First-principles data

When PbZn7O8 (P3m1) (+3% biaxial strain in the (0001) plane) is calculated with PBEsol, the average electron effective mass is 0.56 m_e.
We ran TASK on C₈H₈OS₂ (P1̄, No. 2) (+1.5% isotropic strain within the (001) plane) and found that its average electron effective mass is 5.83 m_e.